First-principles data

formula	symmetry	observed	theory	formation energy from the elements [eV per atom]
monoclinic NaNi2MnO6	C2, monoclinic	-	r²SCAN+U	-1.4
monoclinic Cu2GaAlO4	C2/m, monoclinic	-	hybrid DFT (HSE06)	-1.8
YZr2W3Re3	P-3m1	-	DFT (r2SCAN)	-0.2
orthorhombic CaY2Cu3Si3	Amm2, orthorhombic	-	DFT (r2SCAN)	-0.6
ilmenite NaBiO3	R-3	-	DFT (r2SCAN)	-1.3
tetragonal VRe2Si2	P4/mbm, tetragonal	-	DFT (r2SCAN)	-0.1
alpha-lead dioxide	Pbcn, orthorhombic	formation enthalpy = -0.914 eV/atom (α, 298 K)	optB86b-vdW	-0.9
monoclinic CaThIr	P21/m, monoclinic	-	r²SCAN+rVV10	-0.6
tetragonal BaPtSn3	I4mm, tetragonal	-	DFT (r2SCAN)	-0.7
α-gold monoselenide	C2/m, monoclinic	AuSe (monoclinic, C2/m): formation enthalpy = -7.9 kJ/mol (298 K)	r²SCAN+rVV10	-0.1
tetragonal LuUSi	P4/nmm, tetragonal	-	DFT (r2SCAN)	-0.5
Hg2SiO4	Fddd	-	DFT (r2SCAN)	-1.5